DFT results

compound & space group & case & functional & remark & result \\
\hline
clean TiN(100) & - & reaction CF3C2H4SH → C3H4F3S* + H* (by S-H scission, with the H going to the surface's N), simulation cell cross-section 1.16 nm² & RPBE//r2SCAN+rVV10 & r2SCAN+rVV10 missed its lab check on barriers & activation energy from the adsorbed state 0.24 eV; apparent barrier (transition state vs. separated reactants) 0.50 eV \\
gaseous IrCl2Br & - & name: bromodichloroiridium & B2GP-PLYP-D3(BJ)//ωB97X-D3(BJ) & not checked against measurements; a ground state's spin is unsure & adiabatic ionisation energy 9.28 eV; EA_ad 3.33 eV; negative-ion vertical detachment energy 3.56 eV \\
β-Si₃N₄ & - & boron incorporated on the silicon sublattice (BSi), charge -1, Cs symmetry, local vibrational mode: the 3rd highest of 3, mostly of atoms other than the defect's B, in a phonon gap & HSE06 at r2SCAN's lattice & its lab check passed, but had no case like this; may lie within the host's longitudinal optical band & harmonic frequency 787 cm⁻¹ \\
the aqueous cleavage of the Si-O bond of SiF2-O in the ring SiF2O(SiH2O)4 (a cluster model of SiO2) by F⁻ & - & 3 further explicit waters, etchant at 1 mol/L, associative path & ωB97M-V/SMD//B3LYP-D4 & this method missed its lab check & Gibbs free energy of the reactant complex relative to the separated reactants at 25 °C 22.8 kJ/mol; ΔG(INT1, adduct) at 25 °C relative to separated reactants -16.1 kJ/mol; ΔG(separated reactants → transition state 2) for forming the Si–O bond at 25 °C 1.6 kJ/mol; ΔG(separated reactants → adduct Int2) at 25 °C -7.3 kJ/mol; Gibbs free energy of TS3 (3 H transfers) relative to the separated reactants at 25 °C 31.7 kJ/mol; Gibbs free energy change for forming the third intermediate (adduct) from the isolated reactants at 25 °C 19.0 kJ/mol \\
amorphous Ga2O3 & - & O atom (bonded to 3 Ga; 2.62 Å from the defect) at interstitial H (charge +1; as a hydroxyl; nearest metals Ga at 2.2 Å, Ga at 2.3 Å, Ga at 2.6 Å, Ga at 2.9 Å and Ga at 2.9 Å) & DFT-r2SCAN & such values missed their lab check; a learned potential made the glass; includes a lasting rearrangement of the glass & ¹⁷O quadrupolar coupling constant C_Q 5.08 MHz; electric field gradient asymmetry parameter 0.78 \\
wurtzite GaN with 8.33% Ca and 4.17% Ta on the cation sublattice & - & unstressed, disorder represented by a single Ga₄₂Ca₄Ta₂N₄₈ quasirandom cell & DFT-r2SCAN & not checked against measurements & electromechanical coupling coefficient k_t² 2.7 % \\
InGaZnO₄ in the amorphous state & - & O atom (bonded to 1 In, 1 Ga and 1 Zn; 2.70 Å from the defect) at an O vacancy holding one H (charge +1; as H on metal; the missing O was bonded to 1 In, 2 Ga and 1 Zn; nearest metals Ga at 1.8 Å, Zn at 2.1 Å, In at 2.3 Å, Ga at 2.3 Å and Ga at 3.4 Å) & DFT-r2SCAN & such values missed their lab check; a learned potential made the glass; the sign means little, as η is near 1 & ¹⁷O quadrupolar coupling constant C_Q 4.12 MHz; electric field gradient asymmetry parameter 0.90 \\
baddeleyite-type HfO₂ & - & carbon interstitial defect (Cᵢ), total spin moment of 0 μB in the +4 charge state and 1 μB in the +3 charge state, with a metastable structure in the +4 charge state & HISS & one charge is never the lowest (negative U); such values missed their lab check & luminescence band width at 0 K for capture of an electron by the defect with charge +4 0.56 eV \\
alpha-Al₂O₃ & No. 167 & arsenic incorporated on the aluminum sublattice (AsAl), charge -3, spin 1/2, about C1 symmetry, nucleus: O with 4 Al at 1.83 to 2.00 Å, 2.89 Å from the atom with the most spin & r2SCAN on HSE06 geometries & this charge is never the stable one; in a test radical the isotropic part was over 25% off the all-electron value & isotropic hyperfine interaction with the oxygen-17 nucleus -69.9 MHz; A_dip(¹⁷O) (A∥ = A_iso + 2A_dip) -6.49 MHz \\
the reaction Mo(CH2CHCH2)Cp(CO)2* + O* → Mo(CH2CHCH2)Cp(CO)* + CO2* on Mo(110) & - & - & harmonic transition-state theory on r2SCAN+rVV10//rev-vdW-DF2 & the same calculation in rev-vdW-DF2 missed its lab check on barriers & log₁₀(k1/s⁻¹), forward step, per site with θ = 1 for each adsorbed reactant, T = 200 °C -7.4; log₁₀(k1/s⁻¹), forward step, per site with θ = 1 for each adsorbed reactant, T = 300 °C -3.7; log₁₀(k1/s⁻¹), forward step, per site with θ = 1 for each adsorbed reactant, T = 400 °C -1.2; log10 of the backward rate constant in site⁻¹ s⁻¹ at 300 °C and unit coverages 9.4 \\
reaction Ru(tmm)(CO)3(g) + 2 N2H4(g) → Ru(s) + 2 C2H4(g) + 3 CO(g) + 3 H2(g) + 2 N2(g) & - & tmm: trimethylenemethane & optB88-vdW//rev-vdW-DF2 & this method missed its lab check, putting depositions too far uphill & electronic energy change of the reaction, ΔE 1.91 eV; reaction free energy at 200 °C with each gas at 1 bar -3.80 eV; reaction free energy at 300 °C with each gas at 1 bar -4.78 eV; reaction free energy at 400 °C with each gas at 1 bar -5.75 eV \\
Sc-doped Cu Σ5 (210)[001] symmetric tilt grain boundary (fcc) & - & solute concentration at the boundary of 1 atom/0.86 nm² & DFT-r2SCAN & only its sign was checked against measurements & change in ideal work of separation per segregant atom, Rice-Wang thermodynamic model, segregant remaining at its as-fractured site (negative if embrittling) 0.29 eV; solute-induced change in work of separation, without solute migration to a more stable surface site 0.05 J/m² \\
PH₂/NiSi(010) (Ni/Si-terminated, axis convention b < a < c) & - & - & rev-vdW-DF2 & this method missed its lab check & formation energy referenced to gas-phase PH₃ and H₂ -1.27 eV \\
polar orthorhombic (Pca21) Hf0.5Zr0.5O2 with Si on 6.25% of the cation sites & - & (111) film at -2% biaxial strain, one quasi-random Hf15Zr15Si2O64 cell, uniform polarization reversal through the tetragonal structure & r2SCAN+rVV10 & the tetragonal structure is distorted & mean displacement of the anion sublattice relative to the cation sublattice 0.425 Å; Z* of an anion averaged over its travel -1.94 e \\
gas-phase dissociation guan⁺ (rearranged) → CH3CHNC(N(CH3)2)NCH(CH3)2 + CH3⁺ & - & parent molecule: the neutral radical of the N,N'-diisopropyl-2-dimethylamidoguanidinato ligand & ωB97M-V//ωB97X-D3(BJ) & not checked against measurements & energy change on dissociation at 0 K 5.21 eV \\
unsupported 8-cation-layer Hf₀.₅Zr₀.₅O₂ (112) slab cleaved from the tetragonal P42/nmc phase & - & indices for lattice parameters 3.6, 3.6 and 5.2 Å, cation planes alternately Hf and Zr, 2×1 slab, pristine surfaces & r2SCAN+rVV10 & not checked against measurements; it may have no barrier to the lower form; only metastable & size of the in-plane polar shift between the cation and anion sublattices in the middle of the film 0.035 Å; size of the out-of-plane polar shift between the cation and anion sublattices in the middle of the film 0.000 Å \\
aqueous complex formation ([Co(H₂O)₆]^2+ + CH₂N₅^- = [Co(CH₂N₅)(H₂O)₅]^+ + H₂O) & - & ligand, in any protonation state: 5-aminotetrazolate & r2SCAN-D4/SMD//B3LYP-D4 with 12 explicit outer waters & the same calculation in ωB97M-V/SMD missed its lab check; the method's mean absolute error on like measurements is 1.9 log units & log10 of the association constant at 25 °C 6.2 \\
α-quartz SiO₂ & - & tin-magnesium pair (SnSi–MgSi), total spin moment of 1 μB in the -1 charge state and 0 μB in the -2 charge state, with a metastable structure in the -2 charge state & DFT-r2SCAN & other motions may carry the capture; such barriers missed their lab check, and real ones can be far lower & activation barrier for capture of a hole at charge -2, Marcus model 0.43 eV \\
an O vacancy holding one H in amorphous In-Ga-Zn oxide (In:Ga:Zn = 1:2:1) & - & mean over sites & HSE06 (relaxed in HSE06) & a learned potential made the glass; not checked against measurements & reaction energy per H atom for vacancy filling by H₂ gas (negative if favourable), vacancy charge 0 empty and +1 filled, EF at the conduction band minimum -0.25 eV; reaction energy per H atom for vacancy filling by H₂ gas (negative if favourable), vacancy charge +2 empty and +1 filled, EF at the conduction band minimum -0.75 eV \\
Si & - & oxygen-zinc pair (Oᵢ–Zn_Si), charge -1, spin 1/2, about Cs symmetry, nucleus: Si with 4 Si at 2.36 to 2.37 Å, 5.56 Å from the atom with the most spin & PBEsol on HSE06 geometries & the isotropic part lacks core polarization & Fermi-contact hyperfine coupling a for silicon-29 -32.7 MHz; anisotropic ²⁹Si hyperfine constant b (A∥ = a + 2b) -5.13 MHz \\
amorphous multicomponent oxide with In, Ga and Zn cations in a mole ratio of 4:2:3 & - & H atom (of a hydroxyl; nearest O at 0.997 and 1.74 Å; its O has In at 2.26 Å (which has 5 O), In at 2.27 Å (6 O), In at 2.31 Å (4 O)) at an O vacancy holding two H (charge +2; as one H on metal and a hydroxyl; the missing O was bonded to 3 In; nearest metals In at 2.0 Å, In at 2.2 Å, In at 2.2 Å, Ga at 3.0 Å and Zn at 3.1 Å) & HSE06 on r2SCAN geometries & such values missed their lab check, which had only other elements; a learned potential made the glass & ²H quadrupole coupling C_Q (eQV_zz/h) 0.202 MHz; electric field gradient asymmetry parameter 0.07 \\
the reaction cyclo[CH(O)CH2CH2CHCHCH2CH2CH]* → cyclo[CCH2CH2CH(O)CHCH2CH2CH]* + H* on Rh(211) & - & - & harmonic transition-state theory on optB88-vdW//rev-vdW-DF2 & the same calculation in rev-vdW-DF2 missed its lab check on barriers & lg(k_fwd/s⁻¹) at 200 °C 9.2; lg(k_fwd/s⁻¹) at 300 °C 9.8; lg(k_fwd/s⁻¹) at 400 °C 10.3; log10 of the backward rate constant in site⁻¹ s⁻¹ at 300 °C and unit coverages 7.0 \\
aqueous cleavage of the Si-O bond of Si(C3H7)(OH)2-OSiH3 (a cluster model of a low-k film or a silane's monolayer) by water (helped by H3PO4) & - & 3 extra explicit H2O, [etchant] = 1 M, direct, adduct-free alternative to the lowest pathway found & r2SCAN-D4/SMD//B3LYP-D4 & this method missed its lab check & Gibbs free energy of activation ΔG‡ at 25 °C for the greatest climb from the reactants or any previously reached minimum 89.7 kJ/mol \\
CaGaGe & No. 194 & cell and coordinates from the r²SCAN meta-GGA & PBEsol + Boltzmann transport with a constant mean free path & not checked against measurements & transverse Lorentz-force magnetoresistance Δρ/ρ (mean over three axes, B × MFP = 100 T nm) 1.6 %; transverse Lorentz-force magnetoresistance Δρ/ρ (mean over three axes, B × MFP = 1000 T nm) 54 %; orbital LMR at B × MFP = 100 T nm (mean of three axes) 0.57 %; orbital LMR at B × MFP = 1000 T nm (mean of three axes) 13 % \\
gas-phase reaction SiMe3(NHSiMe3) + NH3 → SiMe3(NH2) + SiMe3(NH2) & - & - & CCSD(T)//PBE0-D3(BJ) & not checked against measurements & enthalpy of reaction at 298 K 18.3 kJ/mol \\
amorphous In-Zn oxide (In:Zn = 5:1) & - & O atom (bonded to 1 In and 2 Zn; 3.09 Å from the defect) at an O vacancy holding one H (charge +1; as H on metal; the missing O was bonded to 1 In and 2 Zn; nearest metals In at 1.8 Å, Zn at 2.1 Å, Zn at 2.7 Å, In at 3.6 Å and In at 3.6 Å) & DFT-r2SCAN & such values missed their lab check; a learned potential made the glass & ¹⁷O quadrupolar coupling constant C_Q 3.44 MHz; electric field gradient asymmetry parameter 0.29 \\
interstitial Ga atom in amorphous SiOC with 9% C and no H & - & charge state +1, EF at midgap, averaged over the lowest-energy site of each cell & PBEsol on r2SCAN geometries & not checked against measurements; the glass is a bond-switching model & solution energy relative to bulk Ga 0.88 eV; incorporation energy relative to an isolated Ga atom -2.18 eV \\
Si(001)-(2×1)-H surface & - & reaction Cl(g) + H* → HCl(g) (abstraction by a radical) at a surface Ge atom next to Si, periodic surface cell, 2.36 nm² & r2SCAN+rVV10 & this method missed its lab check on barriers; no saddle was found & activation energy relative to the initial point of the path 0.00 eV; overall activation energy, largest rise from any state to a later one, with desorption included 0.22 eV \\
vanadium-doped 2H-MoSe₂ (P63/mmc) at a doping level of 5.0×10²⁰ atoms/cm³ (3.12% Mo-site substitution) & - & bulk layered material, ordered neutral dopants, lattice constants fixed at pristine r2SCAN+rVV10 values, SOC neglected & TASK on r2SCAN+rVV10 geometries & not checked against measurements & Fermi-surface spectral weight of the unfolded band 69 %; V contribution to the band at the Fermi level 12 %; wavefunction weight of the undoped band on the replaced atom at kF 2.2 % \\
CH₂CH(O)CHCH* + O* -> CH₂CH(O)CHC* + OH* on Ir (111) & - & - & harmonic transition-state theory on r2SCAN+rVV10//rev-vdW-DF2 & the same calculation in rev-vdW-DF2 missed its lab check on barriers & log₁₀(k1/s⁻¹), forward step, per site with θ = 1 for each adsorbed reactant, T = 200 °C 0.7; log₁₀(k1/s⁻¹), forward step, per site with θ = 1 for each adsorbed reactant, T = 300 °C 2.9; log₁₀(k1/s⁻¹), forward step, per site with θ = 1 for each adsorbed reactant, T = 400 °C 4.4; log10 of the backward rate constant in site⁻¹ s⁻¹ at 300 °C and unit coverages 1.6 \\
reaction Mo(N(CH3)2)* → Mo(CH3NCH2)* + H* on Mo/N-terminated β-Mo2N(001) & - & - & harmonic transition-state theory on optB88-vdW//rev-vdW-DF2 & the same calculation in rev-vdW-DF2 missed its lab check on barriers; the barrier may be too low, as DFT didn't follow the whole path & lg(k_fwd/s⁻¹) at 200 °C 5.3; lg(k_fwd/s⁻¹) at 300 °C 6.8; lg(k_fwd/s⁻¹) at 400 °C 7.9; log10 of the backward rate constant in site⁻¹ s⁻¹ at 300 °C and unit coverages 5.9 \\
pseudomorphic Ta on TiN(111), with a full layer of O in the places of the next N & - & - & RPBE & the same calculation in r2SCAN+rVV10 missed its lab check on wetting; includes a change of the substrate itself; an idealized termination & formation energy per atom of monolayer 2 relative to the unstrained bulk metal 0.05 eV; formation energy per atom of monolayer 3 relative to the unstrained bulk metal 0.06 eV \\